Calculated properties

[DFT (r2SCAN)] Ti2ON2 (P1): volume = 10.5 Å³/atom
[DFT (r2SCAN)] ZnCu2Mg (Fm-3m): electrons per atom (filled shells, Cu 3d) = 9.8, band centre from the Fermi level (filled shells, Cu 3d) = -3.29 eV, electrons per atom (filled shells, Zn 3d) = 10, band centre from the Fermi level (filled shells, Zn 3d) = -7.50 eV
[DFT (r2SCAN)] YIr2Al2 (I4/mmm): states at the Fermi level = 0.47 per eV per atom
[DFT (r2SCAN)] Sr2Pd2Pt (C2/c): permittivity at 633 nm (ε1) = 1.7, permittivity at 633 nm (ε2) = 15
[DFT (r2SCAN)] SnY2Si (P21/m): resistivity times mean free path along worst axis = 92.1 ×10⁻¹⁶ Ω m²
[DFT (r2SCAN)] Al7Au2Y3 (Cmmm): interband ε2 (0.5 eV) = 47, interband ε2 (0.75 eV) = 44, interband ε2 (1 eV) = 30, interband ε2 (1.25 eV) = 26, interband ε2 (1.5 eV) = 23, interband ε2 (2 eV) = 18
[DFT (r2SCAN)] In6Ag4Sr (P-6m2): plasma frequency = 4.71 eV, rms Fermi velocity = 7.28 ×10⁵ m/s, resistivity times mean free path = 18.2 ×10⁻¹⁶ Ω m², lowest plasma frequency = 4.37 eV, highest plasma frequency = 5.34 eV, resistivity times mean free path along best axis = 15.7 ×10⁻¹⁶ Ω m²
[DFT (r2SCAN)] SnCuPr (P63/mmc), Sn-119 Mossbauer data: isomer shift against CaSnO3 or SnO2 (Sn) = 1.69 mm/s, quadrupole splitting (Sn) = 0.01 mm/s, field gradient Vzz (Sn) = -0.178 ×10²¹ V/m², field gradient's asymmetry (Sn) = 0.00
[r2SCAN+rVV10] HgInS (C2/m): distance to the next valence band = 1.47 eV
[r2SCAN+rVV10] RuHg2RbBr8 (P-1): nearest neighbours (Ru–Br) = 2.49 Å, nearest neighbours (Hg–Br) = 2.54 Å, nearest neighbours (Rb–Br) = 3.48 Å
[DFT (r2SCAN)] FeIrAl2 (Fm-3m): volume = 12.7 Å³/atom
[DFT (r2SCAN)] CoSc6P2 (P-62m): reflectance (450 nm) = 39 %, reflectance (550 nm) = 46 %, reflectance (633 nm) = 48 %, reflectance (650 nm) = 48 %
[DFT (r2SCAN)] La2Ag3Al (Cm): electrons per atom (filled shells, Al 3p) = 2.4, band centre from the Fermi level (filled shells, Al 3p) = -1.91 eV
[DFT (r2SCAN)] Mn6GeSi (P4/mmm): bulk modulus = 139 GPa
[hybrid DFT (HSE06)] Ra3Si6O12N2 (P-3): calculated least direct gap = 6.32 eV, calculated band gap with spin-orbit coupling = 5.99 eV, calculated least direct gap with spin-orbit coupling = 6.31 eV
[DFT (r2SCAN)] Au3RhLa2 (Pmm2): absorption of a small sphere in water (400 to 700 nm) = 18 μm²/μm³, absorption of a small sphere in water (700 to 1350 nm) = 6.8 μm²/μm³
[r2SCAN+rVV10] Ag5Au2Te4 (C2/m): unscreened plasma energy of free electrons = 2.07 eV, least unscreened plasma energy over polarisations = 0.82 eV, lowest plasmon = 11.54 eV, sunlight absorbed by an opaque piece = 65 %, daylight through a 10 nm film = 41 %, width of hyperbolic range = 0.00 eV
[DFT (r2SCAN)] In4Pt2Mg (R-3m): calculated band gap = 0.00 eV
[r2SCAN+rVV10] DyTl3Sb2S6 (C2/m), Sb-121 Mossbauer data: isomer shift against InSb (Sb) = -8.53 mm/s, quadrupole coupling (Sb) = 0.35 mm/s, field gradient Vzz (Sb) = -0.80 ×10²¹ V/m², field gradient's asymmetry (Sb) = 0.10
[DFT (r2SCAN)] La3In (I4/mmm): electrons per atom (filled shells, In 5p) = 2.1, band centre from the Fermi level (filled shells, In 5p) = -1.32 eV
[r2SCAN+rVV10] RbK2BAs2 (C2/c): mean electron mass = 0.57 m_e
[r2SCAN+rVV10] HgCuAgGeTe4 (I-4): volume = 29.8 Å³/atom
[r2SCAN + SOC] VSr3N3 (P63/m): valence spin splitting = 0.00 meV, valence spin splitting coefficient α = 0.00 eV Å, conduction spin splitting = 0.00 meV, conduction spin splitting coefficient α = 0.00 eV Å
[r2SCAN+rVV10 shifted to the HSE06 gap] Pu3PaCs3Se8 (R-3m): refractive index at long wavelengths = 2.25, electronic permittivity = 5.06, refractive index at 589 nm = 2.23, birefringence at long wavelengths = 0.261, birefringence at 589 nm = 0.114, onset of direct absorption at 1 per μm = 1.84 eV
[r2SCAN+rVV10] IrAg3I2Cl6 (C2/m): resistivity times mean free path along worst axis = 98.2 ×10⁻¹⁶ Ω m²
[DFT (r2SCAN)] UNi2 (P63/mmc): unscreened plasma energy of free electrons = 1.42 eV, lowest plasmon = 15.25 eV, plasmonic quality −ε1/ε2 at 633 nm = 0.03, sunlight absorbed by an opaque piece = 35 %, daylight through a 10 nm film = 13 %, mean interband ε2 from 800 to 2500 nm = 67
[r2SCAN+rVV10] Ba2BS6 (P21/c): gap slope with pressure = -42.7 meV/GPa, calculated gap slope with log volume = 1.36 eV, calculated least direct gap slope with log volume = 1.16 eV, hydrostatic bulk modulus = 31.7 GPa
[DFT (r2SCAN)] Fe4CrMo (F-43m): magnetisation = 1.81 T, spin polarisation at Fermi level = 6 %
[DFT (r2SCAN)] magnesium nitride chloride (Mg2NCl) (R-3m): distance to the next valence band = 0.00 eV
[r2SCAN+rVV10] BiSbCl (C2/m): electron mass (along b) = 0.19 m_e, electron mass (at 4° from [10−1]) = 0.21 m_e, electron mass (at 14° from [101]) = 0.50 m_e
[DFT (r2SCAN)] Pt2Sc7S2 (Imm2): volume = 19.7 Å³/atom
[DFT (r2SCAN)] PdHf6Ge2 (P-62m): states at the Fermi level = 0.71 per eV per atom